r²SCAN+rVV10 gives Ga₃P₄ (space group No. 8) a theoretical density of 3.93 g/cm3 and an E_hull (compound itself excluded from the hull) of 29 meV per atom. r2SCAN meta-GGA predicts that TiFeAs (space group No. 62) has a net spin moment of 0.00 μB per atom. r2SCAN meta-GGA gives Gd₂IrO₅ (space group No. 14) (remark: the magnetic order is undecided) a net spin moment of 0.12 μB per atom. r²SCAN+U gives Ni₇Fe₁₀O₂₄ (space group No. 12) a largest atom-resolved magnetic moment of 3.86 μ_B, a spontaneous magnetization of 0.00 T, a magnitude of the spin polarization at the Fermi level of 100 % and an energy of the lowest non-ferromagnetic order relative to the ferromagnetic state of -165 meV per magnetic atom.